Ru2OsGa3Al3 (P4/nmm) by Meep, on r2SCAN → polarization extinction ratio (PER) of the wire grid at 365 nm 64.3 dB, TM transmittance of the wire-grid polarizer at 365 nm 57 %
Hf2IrAl3 (Ama2) by DFT (r2SCAN) → formation energy from the elements -0.8 eV atom⁻¹